r2SCAN+rVV10 run on pristine (0001) facet of β-phase Si₃N₄, etch step *NH + HF(g) → F (on 1 Si) + *NH-H (HF splitting its H-F bond; once the site has reacted with 1 HF), 1.50 nm² cell (remark: not checked against measurements; the surface is metastable, as it has a lower form) finished: E_ads of the reactant (negative if bound) = -0.62 eV, product energy relative to the separated reactants = -2.77 eV
CCSD(T)//PBE0-D3(BJ) run on gas-phase reaction ZnMe(NEtMe) → ZnMe(NHMe) + C2H4 (remark: not checked against measurements) finished: ΔH‡ (298 K), one step = 263.1 kJ mol⁻¹
HSE06 ΔSCF on r2SCAN+rVV10 geometries run on Si(100)-2×1 surface saturated with H–Si–Si–OH dimers, all oriented the same way within a row, Cl atom (bonded to Si of the surface; one of 2 alike) of reacted Cl2 (split into 2 × Cl (on Si)), coverage 0.85 per nm² (remark: not checked against measurements; other products may be lower) finished: Cl 2p3/2 core-electron binding energy shift (ΔCEBE) relative to Cl bound to Cl in an isolated Cl₂ molecule = -4.11 eV
ωB97X-D3(BJ) run on gaseous SeH(NCO), name: hydrido(isocyanato)selenium finished: Se-H internuclear distance = 1.463 Å, Se-N internuclear distance = 1.836 Å, hydrogen–selenium–nitrogen angle = 93 deg
LDA on r2SCAN+rVV10 geometries run on vacuum-separated HfO₂ (011) slab containing 8 cation layers and constructed from the monoclinic structure (space group P21/c), with 3 H2O taken up on each face per 37 Å² cell (remark: the same calculation in r2SCAN+rVV10 missed its lab check) finished: surface energy σ (mean of both faces, relative to the crystal and free H2O at 0 K) = -0.55 J m⁻², ΔE_ads per H₂O vs. the bare slab (exothermic if negative) = -1.845 eV
r²SCAN run on cubic carbon (space group Fd3̄m, no. 227), under a constant hydrostatic pressure of 4 GPa, in tension along [100], other stresses relaxed, stress and strain counted from the hydrostatic state (remark: past the first instability in r2SCAN) finished: interatomic distance for the most elongated C–C neighbor pair under 32.5% tensile strain = 1.734 Å, interatomic distance for the most elongated C–C neighbor pair under 35% tensile strain = 1.753 Å, interatomic distance for the most elongated C–C neighbor pair under 37.5% tensile strain = 1.773 Å, interatomic distance for the most elongated C–C neighbor pair under 40% tensile strain = 1.793 Å, interatomic distance for the most elongated C–C neighbor pair under 42.5% tensile strain = 1.811 Å
r²SCAN run on reduced-density amorphous InGaZnO₄ (ρ = 5.53 g cm⁻³), O atom (bonded to 2 In, 1 Ga and 1 Zn; 3.56 Å from the defect) at an O vacancy (charge +2; the missing O was bonded to 3 In and 1 Ga; nearest metals In at 1.7 Å, Ga at 2.5 Å, In at 2.5 Å, In at 2.6 Å and Zn at 3.0 Å) (remark: such values missed their lab check; a learned potential made the glass; includes a lasting rearrangement of the glass) finished: ¹⁷O C_Q = 1.89 MHz, EFG tensor asymmetry = 0.57
rev-vdW-DF2 run on subsurface interstitial F under the Al/Sc-terminated Al3Sc(111) surface, 1.1 F atoms/nm², most stable site up to 2.15 Å deep finished: frozen-host frequency of the lowest-lying of the three vibrational modes of the fluorine atom = 138 cm⁻¹, frequency ν of the second stiffest of the three localized F modes with the host held fixed = 209 cm⁻¹, F vibrational frequency (highest of three modes, frozen lattice) = 267 cm⁻¹
PBE0-D3(BJ)/SMD//B3LYP-D4 with 12 explicit outer waters run on aqueous protolysis reaction [Cr(NH₃)₃(H₂O)₃]³⁺ ⇄ [Cr(NH₃)₃(OH)(H₂O)₂]²⁺ + H⁺ (remark: the same calculation in ωB97M-V/SMD missed its lab check; the method's mean absolute error on like measurements is 2.2 log units) finished: negative base-10 logarithm of the acid dissociation constant at 25 °C = 1.1
r2SCAN+rVV10 run on Y-doped polar orthorhombic Hf₀.₅Zr₀.₅O₂ (Pca2₁) with Y on 6.25% of cation sites and charge-compensating vacancies on 1.56% of O sites, (001) film at 0% biaxial strain, one quasi-random Hf15Zr15Y2O63 cell finished: ⟨Z*⟩ of Y = 3.97 e, ⟨Z*⟩ of Hf = 5.21 e, ⟨Z*⟩ of Zr = 5.29 e, ⟨Z*⟩ of O = -2.63 e
PBEsol ΔSCF on r2SCAN+rVV10 geometries run on bare, unpassivated NiSi(010) (space group No. 62, Pnma setting, b shortest), Si atom (bonded to 2 H and N, and to Ni of the surface) of intact adsorbed trisilylamine, coverage 0.89 per nm² (remark: not checked against measurements; the thin slab distorts; the surface is metastable, as it has a lower form; partly dissociated, with a bond stretched by over 18%; at best metastable, as a reacted form is lower) finished: ΔEB(Si 2p3/2) relative to Si bound to 3 H and N in gaseous SiH₃(NSi₂H₆), after adding the work function Φ of the adsorbate-free surface = -1.73 eV
r2SCAN+rVV10 run on one Al atom on free-standing monolayer 1H-WSe2 with two neighbouring Se vacancies in the upper face, where it lands from above finished: electrons lost by Al according to Bader charge analysis = 1.37 e, μ_Al (Hirshfeld) = 0.13 Bohr magnetons, net magnetic moment (spin) = 1 Bohr magnetons, closest Al–W distance = 2.52 Å
transition-state theory with Eckart tunneling on r2SCAN-D4//ωB97X-D3(BJ) run on gas-phase reaction RuCp2 + Si(CH3)(OSiH3)3 → Ru(CH3)Cp + Si(OSiH3)3(cyclo[CHCHCHCHCH]), second reactant: a molecular model of a methyl; surface modeled: a low-k organosilicate (remark: not checked against measurements; another of the model's groups binds in the highest saddle, which may lie too low; part of the path wasn't followed, so the barrier may be higher) finished: log10 of the bimolecular rate constant in cm³/(molecule·s) at 100 °C (high-pressure limit) = -62.3, log10 of the bimolecular rate constant in cm³/(molecule·s) at 200 °C (high-pressure limit) = -52.6, log10 of the bimolecular rate constant in cm³/(molecule·s) at 300 °C (high-pressure limit) = -46.2, log10 of the bimolecular rate constant in cm³/(molecule·s) at 400 °C (high-pressure limit) = -41.6
harmonic transition-state theory on optB88-vdW//rev-vdW-DF2 run on N₂H₄* + F* → NH₂NH* + HF* step on the (0001) surface of Ru (remark: the same calculation in rev-vdW-DF2 missed its lab check on barriers; a lower minimum lies just before the saddle) finished: common logarithm of the rate constant of the forward reaction in s⁻¹ per site, at 200 °C and unit coverages = 9.4, common logarithm of the rate constant of the forward reaction in s⁻¹ per site, at 300 °C and unit coverages = 10.1, common logarithm of the rate constant of the forward reaction in s⁻¹ per site, at 400 °C and unit coverages = 10.6
PBEsol on r2SCAN+rVV10 geometries run on rutile-type TiO₂–SiO₂ superlattice with (001) interfaces, 7 and 1 cation planes in turn, stress-free, space group C2/m, the ideal rutile cell's axes a ≤ b (remark: not checked against measurements) finished: avg. O Born effective charge (BEC, aa component) = -2.90 e, average O Born charge Z* parallel to b = -2.90 e, average Born effective charge of O along the c axis = -3.50 e
HISS run on an O vacancy with added 2 H near the interface of amorphous HfO2 on amorphous InGa3Zn2O8, 0.2 Å into the amorphous HfO2 from interface 1 (remark: one site in one model; one charge is only metastable; the same calculation in HSE06 missed its lab check) finished: (+2/0) charge transition level above the VBM of amorphous InGa₃Zn₂O₈ = 4.46 eV
rev-vdW-DF2 on r2SCAN+rVV10 geometries run on amorphous Al2O3, one He atom, at one cell's lowest site, centred 2.5 Å from the nearest atom of the undisturbed glass, closest contact He to O 2.53 Å (remark: not checked against measurements; a learned potential made the glass) finished: incorporation energy E_inc (free-gas reference, negative means bound) = 0.18 eV
rev-vdW-DF2//r2SCAN+rVV10 run on reconstruction of the clean β-phase Ga₂O₃ (010) face, decorated with 2.9 hydrogen adatoms per nm², removal of one surface atom as H2O(g), 1.37 nm² cell (remark: not checked against measurements; a rebuilt layer, which a real surface needn't reach; an upper bound) finished: E_removal (easiest site found, any ligands from the surface) = 2.23 eV
ωB97M-V//ωB97X-D3(BJ) run on the gas-phase dissociation RhCp(CO)(SMe2)⁺ → Rh(CO)(SMe2)⁺ + Cp (remark: not checked against measurements; a ground state's spin is unsure) finished: ΔE_diss(0 K) = 3.72 eV
ωB97M-V/SMD//B3LYP-D4 run on NH₃-facilitated splitting of the Si–N linkage of Si(NH₂)₃-NHSiH₃ (a molecular model of silicon nitride) by water in aqueous media, 3 further explicit waters, etchant at 1 mol/L, associative path (remark: this method missed its lab check) finished: Gibbs free energy of the reactant complex relative to the separated reactants at 25 °C = 17.7 kJ mol⁻¹, ΔG(INT) vs. separated reactants (adduct, 25 °C) = 69.5 kJ mol⁻¹, relative Gibbs energy of TS2 (Si-N cleavage and H transfer, 25 °C, separated reactants = 0) = 69.9 kJ mol⁻¹, product-complex free energy at 25 °C, referenced to the free reactants = -31.6 kJ mol⁻¹
PBE0-D3(BJ)//ωB97X-D3(BJ) run on the gas-phase dissociative ionization e⁻ + YBr2(NH2) → YBr2 + NH2⁺ + 2 e⁻ (remark: not checked against measurements) finished: thermochemical threshold Eth(0 K) = 15.33 eV
r2SCAN-D4//ωB97X-D3(BJ) run on the gas-phase dissociation ZnEtBr → ZnEt + Br (remark: not checked against measurements) finished: BDE at 0 K = 4.08 eV
r2SCAN + T-matrix and Boltzmann transport run on indium phosphide, F replacing P, charge +2, F relaxed off the site, no free-carrier scattering (remark: this method missed its lab check on dopants that give free carriers; the defect's scattering is probably a little low; rough, as a distortion around the defect is nearly unstable) finished: lattice thermal conductivity (LTC) with 1 × 10^17 defects/cm^3 at T = 300 K = 61.5 W m-1 K-1, κL at 300 K with 1 × 10¹⁸ defects/cm³ = 51.0 W m-1 K-1, lattice thermal conductivity κl (300 K, 1e19 defects/cm³) = 31.7 W m-1 K-1, kph (300 K, defect conc. 1e20 cm⁻³) = 13.6 W m-1 K-1
r2SCAN ΔSCF on r2SCAN+rVV10 geometries run on dried amorphous SiO2, with strained, exposed Si and 1.4 free OH per nm², C atom (in C6H16HfN2; bonded to 3 H and N; C-N 1.47 Å) of reacted Hf(NEtMe)4 (split into C6H16HfN2 (on O and Si) and 2 × C3H8N (on Si)), coverage 0.69 per nm² (remark: not checked against measurements; one small patch, and a learned potential made the glass; the surface is metastable, as it has a lower form; other products may be lower) finished: ΔBE(C 1s) relative to C bonded to 3 H and 1 N in Hf(NEtMe)4(g) = -0.11 eV, C 1s core-level shift in the initial-state approximation, referenced to C bonded to 3 H and one N in the free Hf(NEtMe)4 molecule = 0.56 eV, C 1s BE shift due to core-hole screening, relative to C coordinated by 3 H and N in gas-phase TEMAH = -0.67 eV
RPBE on rescaled PBEsol geometries run on cubic molybdenum (space group Im3̄m, no. 229), kink site on a step edge running along [11̄1] on the (110) face, unreconstructed, from the vicinal (13 11 -4) and (11 7 -2) surfaces with kinks 9.0 and 7.2 Å apart and terraces 9.2 and 8.6 Å wide, mean of its two sorts of kink (remark: the same calculation in r2SCAN+rVV10 missed its lab check) finished: kink energy = 265 meV, average thermal kink spacing estimated at 25 °C for non-interacting kinks = 4000 nm, average thermal kink spacing estimated at 200 °C for non-interacting kinks = 90 nm, average thermal kink spacing estimated at 400 °C for non-interacting kinks = 13 nm
r2SCAN-D4/SMD//B3LYP-D4 run on the aqueous cleavage of the Si-Si bond of Si(SiH3)F2-SiH3 (a cluster model of silicon) by HF2⁻ with NH4⁺, 3 further explicit waters, etchant at 1 mol/L, its parts already together, associative path (remark: this method missed its lab check; rough, as its top isn't a saddle; B3LYP-D4 and ωB97M-V disagree, so the saddle may be misplaced) finished: activation free energy at 25 °C (largest rise from the reactants or any earlier minimum) = 65.1 kJ mol⁻¹, common logarithm of the transition-state theory (TST) rate per bond per second with 1 molar pre-associated etchant at 25 °C = 1.4
HSE run on orthorhombic YPt₂Si (space group Pnma, no. 62), r2SCAN structure, axes c < b < a finished: ⟨vF⟩ = 4.59 ×10⁵ m/s
PBE0-D3(BJ)/SMD//B3LYP-D4 with 12 explicit outer waters run on complexation equilibrium Ag(NH₃)(H₂O)⁺ + NH₃ = Ag(NH₃)₂⁺ + H₂O in aqueous medium (remark: the same calculation in ωB97M-V/SMD missed its lab check; the method's mean absolute error on like measurements is 2.2 log units) finished: log₁₀ K_bind (25 °C) = 3.0
r2SCAN+rVV10 run on bare W(110), MoCl5 adsorbed on a full inhibitor layer of pyridine (bound by pyridine → C5H4N* + ½ H2; 4.7 per nm²), less one molecule per cell,, 1.48 nm² cell (remark: the inhibitors move aside, over an unknown barrier) finished: nearest-neighbour distance from the molecule's Cl to surface W = 2.44 Å, nearest-neighbour distance from the molecule's Mo to surface W = 2.62 Å, Mo height of the precursor above the pristine layer's top heavy atom = -2.3 Å, net charge of the adsorbed molecule by Bader charge analysis = -1.90 e
ωB97M-V//ωB97X-D3(BJ) run on gaseous MoO2H, name: hydridodioxomolybdenum (remark: not checked against measurements; unsure, as CCSD(T) disagrees) finished: adiabatic ionization potential with rearrangement of the cation = 7.80 eV
HISS run on an O vacancy near the interface of amorphous SiO2 on amorphous InGaZnO4 (model 2), 5.7 Å into the amorphous SiO2 from interface 1, at a site bonded to 2 Si (remark: one site in one model; the same calculation in HSE06 missed its lab check) finished: effective correlation energy U_eff at charge state +1 = -2.51 eV
DD-PBE0 on r2SCAN geometries run on Ru atom dissolved interstitially in amorphous HfAl₂O₅, charge +2, mean over cells (remark: not checked against measurements; a learned potential made the glass; an electronic state is unsure) finished: diffusion barrier for 10 Å of travel starting at the global-minimum site = 3.38 eV